crystal; functional; remark; log10 of the forward rate constant in s⁻¹ (200 °C); log10 of the forward rate constant in s⁻¹ (300 °C); log10 of the forward rate constant in s⁻¹ (400 °C); log10 of the backward rate constant in s⁻¹ (300 °C, per site at unit coverages)
reaction Ti(N(CH3)2)2(Cp)* → Ti(N(CH3)2)2* + (Cp)* on N/Ti-terminated TiN(100); harmonic transition-state theory on optB88-vdW//rev-vdW-DF2; "the same calculation in rev-vdW-DF2 missed its lab check on barriers; DFT didn't follow the whole path"; 3.3; 5.2; 6.6; 9.7